pristine Cu(111), C atom (bonded to 2 H and 2 C; one of 2 alike) of intact adsorbed BuSH, coverage 1.14 per nm²
functional: r²SCAN ΔSCF on r²SCAN+rVV10 geometries
remark: not checked against measurements
initial-state part of the C 1s shift (relative to C bonded to 2 H and 2 C in gaseous BuSH, 1.52 and 1.53 Å from its heavy neighbours, after adding the adsorbate-free surface's work function): 0.96 eV

Cl atom adsorbed on the Ni(111) surface
functional: RPBE//rev-vdW-DF2
remark: the same calculation in rev-vdW-DF2 missed its lab check
adsorption energy (negative values indicate binding): -3.05 eV
formation energy (reference species: HCl(g), H₂(g)): -0.84 eV

wurtzite GaN, F replacing N (FN), charge +2, no free-carrier scattering, 1e20 defects/cm³
functional: PBEsol (partly with r²SCAN force constants) + T-matrix and Boltzmann transport
remark: the same calculation in r2SCAN missed its lab check on dopants that give free carriers; the defect's scattering is probably a little low
average inverse phonon lifetime due to defects at 1 THz: 0.061 ns⁻¹
average inverse phonon lifetime due to defects at 1.5 THz: 0.37 ns⁻¹
average inverse phonon lifetime due to defects at 2 THz: 1.6 ns⁻¹
average inverse phonon lifetime due to defects at 3 THz: 57 ns⁻¹
average inverse phonon lifetime due to defects at 4 THz: 73 ns⁻¹
average inverse phonon lifetime due to defects at 6 THz: 71 ns⁻¹

gas-phase electron-impact dissociative ionization Ag(allyl) + e⁻ → Ag⁺ + allyl + 2e⁻
functional: r²SCAN-D4//ωB97X-D3(BJ)
remark: not checked against measurements
thermochemical threshold at 0 K: 8.95 eV

gaseous Rh(OH), name: hydroxorhodium
functional: ωB97M-V//ωB97X-D3(BJ)
remark: a ground state's spin is unsure; spin-contaminated
Rh 5s contribution to the orbital occupied by the extra electron at the optimized anion geometry: 76 %
Rh 4d contribution to the orbital occupied by the extra electron at the optimized anion geometry: 18 %
added-electron orbital character not attributable to occupied free-atom shells (geometry-optimized anion): 5 %
RMS orbital radius of the additional electron in the relaxed negative ion: 2.3 Å

hydroxylated (1̄11) face of monoclinic-phase ZrO₂ with bridge-bonded OH at an areal density of 4.5 nm⁻², band of the umbrella of CH3 bonded to Si (3 modes per cell) at the reacting site after the step O-H* + SiMe3(NMe2) → O-SiMe3* + HNMe2, 1.3 nm² cell
functional: r²SCAN+rVV10
remark: not checked against measurements; the product may have lower forms
infrared intensity per cell for polarization perpendicular to the surface: 18 km/mol

surface dissociation step SiH₂Cl₂* + * → SiHCl₂* + H* on Co/Si-terminated CoSi(100)
functional: RPBE//rev-vdW-DF2
remark: it probably has a faster way to split
forward activation barrier from the adsorbed reactant: 0.32 eV
E_a,app (from the gas-phase reactant): -0.40 eV

amorphous In₂O₃, In atom (neighbours O at 2.08, 2.12, 2.14, 2.20, 2.30 and 2.35 Å; nearest metal In at 3.04 Å; 4.64 Å from the defect) at an O vacancy (charge +1; the missing O was bonded to 3 In; nearest metals In at 2.0 Å, In at 2.1 Å, In at 2.5 Å, In at 3.4 Å and In at 3.7 Å)
functional: LAK on r²SCAN geometries
remark: a learned potential made the glass; this form is never the stable one in HSE06
s-orbital spin population in the atom's PAW sphere: 0.001 electrons
p-orbital spin population in the atom's PAW sphere: -0.001 electrons
d-projected spin population within the atomic PAW sphere: 0.000 electrons

bare Ru(0001), reaction HfCp(NMe2)3 → C11H22HfN3* + H* (by C-H scission; HfCp(NMe2)3 = (cyclopentadienyl)tris(dimethylamido)hafnium) at a full inhibitor layer of (dimethylamino)trimethylsilane (bound by SiMe3(NMe2) → SiC5H14N* + ½ H2; 1.9 per nm²), less one molecule per cell,, 1.57 nm² cell, gas at 10 Pa
functional: transition-state theory on r²SCAN+rVV10
remark: not checked against measurements; assumes that the H is carried off; with estimated vibrations
log₁₀ of the net reaction rate per surface site (s⁻¹) at 150 °C, side reactions ignored: 4.1
log₁₀ of the net reaction rate per surface site (s⁻¹) at 250 °C, side reactions ignored: 4.1
log₁₀ of the net reaction rate per surface site (s⁻¹) at 350 °C, side reactions ignored: 4.0

surface vacancy V_Cu on Al/Cu-terminated CuAl(201̄) (C2/m structure), top atoms shifted to the lowest form found in the cut's own cell, cell with β = 125°
functional: RPBE + transition-state theory with r²SCAN vibrations
remark: the same calculation in r2SCAN missed its lab check on pure metals' adatoms; a lower path may exist; this form of the face wouldn't be stable in equilibrium
lg D_defect (D in cm²/s, 300 °C, ⊥ [01̄0]): -11.5

(0001) face of beta-Si₃N₄ bearing 6.0 NH₂ and 6.0 NH species per square nanometre, N atom (in Cl4H2NSi2; bonded to 2 H and Si; donating an H bond to N) of the adsorbed product of the step N-Si(SiCl3)Cl2* + NH3 → N-Si(SiCl3)Cl(NH2)* + HCl (earlier: Si2Cl6 binds at N-H and loses Cl as HCl; SiCl3 = trichlorosilyl), coverage 0.67 per nm²
functional: HSE06 ΔSCF on r²SCAN+rVV10 geometries
remark: its lab check passed, but had no case like this; the product may have lower forms
nitrogen 1s ionisation energy referred to the adsorbate-free surface's vacuum level after calibration against a single measured line: 402.49 eV
E_B(N 1s) − E_B(substrate N 1s): 2.05 eV

amorphous 4:1:1 indium-gallium-zinc oxide, H atom (neighbours Ga at 1.79 Å (which has 4 O), Zn at 2.21 Å (4 O), In at 2.28 Å (5 O); nearest O at 2.48 and 2.54 Å) at an O vacancy holding one H (charge +1; as H on metal; the missing O was bonded to 2 In, 1 Ga and 1 Zn; nearest metals Ga at 2.0 Å, Zn at 2.2 Å, In at 2.4 Å, In at 2.6 Å and In at 2.8 Å)
functional: HSE06 on r²SCAN geometries
remark: such values missed their lab check, which had only other elements; a learned potential made the glass
²H quadrupolar coupling constant (C_Q): 0.027 MHz
electric-field-gradient (EFG) asymmetry η: 0.31